First-principles data

r²SCAN run on NiCd (space group Cmcm), face: (0 1 0) (remark: on (010)) finished: potential of zero charge (r2SCAN) = -0.54 V, double-layer capacitance (r2SCAN) = 17.4 μF/cm²